Calculated properties

| formula | space group | case | method | remark | result | experiment |
|---|---|---|---|---|---|---|
| Bi3 La3 Se1 Te2 Y3 | Cm, No. 8 | at 3 GPa | PBEsol | - | theoretical band gap 0.00 eV | - |
| RbCaAt3 | P63/mmc | - | r2SCAN | - | mean electron mass 0.28 m_e | - |
| Ba1 Ca2 S8 Sr1 | P2, No. 3 | - | r2SCAN | - | energy of formation -1.58 eV/atom | - |
| VFe2 | I4/mmm | - | TM | doubtful | net moment 1.09 μB/atom | - |
| Al1 As1 B1 Sb1 | R3m, No. 160 | - | r²SCAN+rVV10 | doubtful: it includes the strain energy of another functional's geometry | energy of formation 0.30 eV/atom | - |
| Mg2 N2 Ni1 | Fmmm, No. 69 | - | HSE06 | - | volume 11.5 Å³/atom | - |
| Cd1 S2 Sn1 | P4/mmm, No. 123 | - | r2SCAN | - | volume 22.2 Å³/atom | - |
| La4Sc | R-3m | - | HSE06 | - | energy of formation 0.05 eV/atom | - |
| I6 Mg1 Pb2 | C2/m, No. 12 | +1.5% uniaxial strain along [010] | r²SCAN+D3(BJ) | - | energy relative to the unstrained cell 0.713 meV/atom; uniaxial stress, positive in tension 0.365 GPa | - |
| ordered GaP0.8As0.2 | R3m, No. 160 | - | SevenNet-0 (machine-learned potential) | - | energy of formation -0.41 eV/atom | - |
| Nb2MoZn | P4/mmm | - | PBEsol | - | volume 16.0 Å³/atom | - |
| Zr3STe3Se2 | P1 | - | HSE06+D3(BJ) | - | density of states within about 0.2 eV of the Fermi level 0.038 states/eV per atom | - |
| As1 Cl1 Se1 | P3m1, No. 156 | - | PBEsol+D3+SOC | - | mean electron mass 0.28 m_e | - |
| Al2 Ga1 O7 P1 | Cm, No. 8 | - | BEEF-vdW | - | volume 10.8 Å³/atom | - |
| stibnite antimony trisulfide | - | +1.5% biaxial strain in the (001) plane | PET-OMat-S+D3(BJ) (machine-learned potential) | without LO-TO splitting | top optical phonon 322 cm-1 | - |
| N2 Nb3 | R-3c, No. 167 | - | MACE-MPA-0 (machine-learned potential) | - | energy of formation -1.01 eV/atom | - |
| F4 Hg1 Sr1 | P4/mmm, No. 123 | 1 + 1 superlattice | HSE06 | - | energy of formation -2.79 eV/atom | - |
| Cl6 K2 S1 | Fm-3m, No. 225 | - | WC | - | mean electron mass 0.49 m_e | - |
| I3 K2 Na1 | C2/m, No. 12 | - | PBEsol | - | mean electronic relative permittivity 3.120; long-wavelength refractive index (mean over directions) 1.766 | - |
| Al1 B1 Ba2 Mg1 O6 | R3m, No. 160 | - | r²SCAN+D4 | - | mean electron mass 0.50 m_e | - |
| Ag1 Au1 | P-6m2, No. 187 | - | HSE06 | doubtful: it includes the strain energy of another functional's geometry | energy of formation -0.04 eV/atom | Ag0.5Au0.5 (alloy, Fm-3m): formation enthalpy = -0.95 kcal/mol (solid solution) |
| B3 magnesium selenide | - | - | r2SCAN | - | volume 26.2 Å³/atom | - |
| C3 V4 | Cmmm, No. 65 | - | GFN1-xTB (tight binding) | - | lowest optical phonon at the zone centre (negative if imaginary) 149.6 cm⁻¹ | - |
| AgCu2AsTe4 | I-42m | +1.6% biaxial strain in the (001) plane | HSE06 | doubtful | theoretical smallest direct gap 0.284 eV | - |